When an O vacancy near the interface of amorphous Al2O3 on amorphous SiO2 (1.7 Å into the amorphous SiO2 from interface 1, at a site bonded to 2 Si) is calculated with HISS (remark: one site in one model; a metastable level in HSE06; not converged with the cell's size; the same calculation in HSE06 missed its lab check), the +2/+1 CTL referenced to the VBM of amorphous Al2O3 is 3.68 eV.